Computed values

Calculations on Co4PtNi [P6/mmm] with PBEsol+SOC yield a net magnetic moment of 1.32 μB per atom.
With DFT (LDA), we obtain for Pd2Pt2NiCu3 [P4mm] (superlattice, 1/1 stacking) a net magnetic moment of 0.16 μB per atom.
With DFT (PBEsol), we obtain for V2Fe [I4/mmm] a volume of 11.8 Å³ per atom.
With hybrid DFT (HSE06), we obtain for Rh2AlGa [Fm-3m] (superlattice, 1/1 stacking) (remark: doubtful: it includes the strain energy of another functional's geometry) a formation energy of -1.14 eV per atom.
With DFT (r2SCAN), we obtain for a two-dimensional structure of SnZnS2 (parallel-stacked bilayer with S in the hollow position) (remark: doubtful) a work function of 3.27 eV.
Calculations on IrSnPb [P4/nmm] (superlattice, 1/1 stacking) with DFT (LDA) yield a density of states within about 0.4 eV of the Fermi level of 0.419 states/eV per atom.
With r²SCAN+D3(BJ), we obtain for Ga4TeSeS2 [P3m1] (2 + 2 superlattice) a density of 4.677 g/cm³, a mean distance to the nearest neighbour of 2.428 Å, a lattice constant a of 3.753 Å, a lattice constant c of 32.00 Å, a mean distance from Te to its 3 nearest neighbours of 2.578 Å and a mean distance from Se to its 3 nearest neighbours of 2.453 Å.
With PET-OMAD-S (machine-learned potential), we obtain for Y4Zn2MgAl [P4/mmm] (superlattice, 1/1 stacking) a formation energy of -0.32 eV per atom.
With PET-OMat-S (machine-learned potential), we obtain for TiMnCo4Sn2 [P4/nmm] (2 + 2 superlattice) a volume of 13.8 Å³ per atom.
Calculations on LiNbO3-type zinc metatitanate with MACE-MPA-0+D3(BJ) (machine-learned potential) yield a formation energy of -2.55 eV per atom. In experiments on ZnTiO3 (R-3), the formation enthalpy is -309.1 kcal/mol, or -2.681 eV/atom (298 K).
With DFT (r2SCAN), we obtain for HfNiAuAl [P-3m1] a density of 11.84 g/cm³, a mean distance to the nearest neighbour of 2.544 Å, a lattice constant a of 4.233 Å, a lattice constant c of 8.331 Å and a mean distance from Hf to its nearest neighbour of 2.516 Å.
Calculations on Ni2Pd2Si [Cmm2] (superlattice, 2/2 stacking) with DFT (PBEsol) yield a density of states within about 0.4 eV of the Fermi level of 0.801 states/eV per atom.
With MACE-MPA-0 (machine-learned potential), we obtain for Au2MnRhS4 [P2/c] (superlattice, 2/2 stacking) a volume of 18.7 Å³ per atom.
Calculations on Ta3Nb3Zn2 [R-3] (superlattice, 2/2 stacking) with DFT (PBEsol) yield a density of states within about 0.4 eV of the Fermi level of 1.191 states/eV per atom.
Calculations on RuSi2 [P4/mmm] with DFT (r2SCAN) yield a reflectance at 589 nm of 34.47 %, a refractive index at 589 nm of 3.420, an extinction coefficient at 589 nm of 1.157, a refractive index at 193 nm of 2.751 and an extinction coefficient at 193 nm of 2.638.
With DFT (r2SCAN), we obtain for CuNiZn2Ge [P2/c] (superlattice, 2/2 stacking) a formation energy of -0.12 eV per atom.